{"compound": "MgZnSe2", "space_group": "P63mc", "system": "neutral Mg vacancy, 32-atom cell", "method": "PBE", "remark": "doubtful: the moment doesn't fit the electron count, so bands are partly filled on this k-mesh", "M_tot per cell [Bohr magnetons]": 1.879, "maximum local spin moment [Bohr magnetons]": 0.234}